Simulation summary

CdCl<sub>2</sub>, ultrathin sheet by PBE → lattice constant a 3.911 Å, height between the outermost atoms 2.877 Å
C40 Si<sub>2</sub>Ta [P6<sub>2</sub>22], (0001) surface, film thickness 4.4 Å by PBE → surface energy 2.15 J/m2
TiVO4 [I-4m2], (100) surface, 3.8 Å film by LDA → work function 5.05 eV
alpha-C<sub>2</sub>SiTi<sub>3</sub>, neutral C on the Si site (C<sub>Si</sub>), relative to the pure elements, supercell of 48 atoms by PBEsol → formation energy 3.13 eV
tetragonal CsO<sub>6</sub>Os<sub>2</sub> [I4<sub>1</sub>/amd], H incorporated on the O sublattice (H<sub>O</sub>), sublattice concentration 1/24 by SevenNet-l3i5 (machine-learned potential) → substitution energy 1.97 eV
trigonal ordered MoS<sub>0.5</sub>Se<sub>1.5</sub> [P3m1], neutral S on the Se site (S<sub>Se</sub>) (site 1 of 3), relative to the pure elements, supercell of 24 atoms by PBE+D3(BJ) → formation energy -0.48 eV
tetragonal B<sub>2</sub>Re<sub>2</sub>Ru [P4/mbm] by r²SCAN → lattice constant a 5.455 Å, lattice constant c 3.633 Å
rhombohedral GeSb<sub>2</sub>Te<sub>4</sub> [R3m], I incorporated on the Te sublattice (I<sub>Te</sub>) (next to 3 Sb), sublattice concentration 1/16 by r²SCAN → lattice constant a 4.288 Å, lattice constant c 43.29 Å, mean distance from the doped site to its 3 nearest neighbours 3.226 Å, change in volume per atom 1.478 %